First-principles data

| Formula | System | Functional | ZPL position for hole capture by a center of charge +1 [eV] | Reorganization energy for hole capture by the q = +1 defect [eV] | Mean phonon energy of the q → q + 1 hole-capture transition with q = +1 [meV] | Lower bound on the HR factor for hole capture at charge +1 | Classical barrier for nonradiative hole capture in charge state +1 [eV] | Emission maximum assuming radiative hole capture by a center of charge +1 [eV] |
|---|---|---|---|---|---|---|---|---|
| cubic Dy₂O₃ | C interstitial (Cᵢ) | r²SCAN with HSE06 band edges | 3.11 | 1.35 | 74 | 18.3 | 0.57 | 1.76 |